Simulation summary

## Σ3 (11 11 -7)/(-1 -1 17)[1-10] ATGB in fcc Al
DFT (r2SCAN) results
remark: not checked against measurements; a lower structure may exist
reversible work of separation into plain, relaxed crystal faces: 1.62 J/m^2